compound	symmetry	case	functional	ionization energy [eV]
chalcopyrite BeCN2	-	(110) facet	r²SCAN	6.38
Sn2GeO6	No. 14	(10-2) facet	r2SCAN+rVV10	8.33